r2SCAN meta-GGA gives a Zn atom occupying a Mn lattice site (site 2 of 3) in Mn4CrO8 (C2/m, no. 12) (1 in 8) (remark: not the ground state; doubtful) a spin polarisation near the Fermi level of 14.72 %.